Zn$_{2}$SnS$_{4}$ (space group I$\bar{4}$2m) by a fit to the RPA's screening (on r2SCAN's bands) => inverse screening length 1.25 Å⁻¹
Ag2ZnI4 (space group I-42m) by a fit to the RPA's screening (on r2SCAN's bands) => inverse screening length 1.15 Å⁻¹